## monoclinic ZrO2 [P21/c], Ag on Zr's site, charge 0, spin 1/2, about C1 symmetry, nucleus: Ag with 4 O at 1.94 to 2.01 Å, part of the defect, 3.02 Å from the atom with the most spin
DD-PBE0 on HSE06 geometries results
remark: transition-metal guests' couplings missed their lab check; a lower, rearranged state exists
¹⁰⁷Ag isotropic hyperfine parameter A_iso: 1.96 MHz
axial component b of the ¹⁰⁷Ag hyperfine tensor (A_∥ = A_iso + 2b): -0.45 MHz

## OZn, Ag–Al complex (Ag_Zn–Al_Zn), charge +1, spin 1/2, about C1 symmetry, nucleus: Ag with 4 O at 2.10 to 2.40 Å, part of the defect and with the most spin
HSE06 results
remark: transition-metal guests' couplings missed their lab check; the orbital term is left out, and may be large
¹⁰⁷Ag isotropic hyperfine parameter A_iso: 111 MHz
axial component b of the ¹⁰⁷Ag hyperfine tensor (A_∥ = A_iso + 2b): 27.5 MHz